Computed values

Task: estimate the DFT-PBEsol result for RuPt intermetallic in No. 123.
Answer: lowest optical phonon at the zone centre (negative if imaginary) 163.1 cm⁻¹